First-principles data

4H-SiC (No. 186), Ta interstitial (Ta(i)), 4H phase, in the +3 charge state by r2SCAN -> d(Ta–C) to the closest C atom 1.92 angstrom, radial force constant of the shortest Ta–C pair 22.0 eV/Å², 2nd to 3rd shortest Ta–C interatomic distance 2.20 angstrom, radial force constant k_r between Ta and each of the 2nd to 3rd closest neighbouring C atoms 10.7 eV/Å², d(Ta–Si) to the closest Si atom 2.27 angstrom, radial force constant of the shortest Ta–Si pair 19.2 eV/Å²